Formula	Symmetry	Functional	Computed bandgap energy [eV]
Ni2Cu3Al4In intermetallic	Cm	HSE	0.00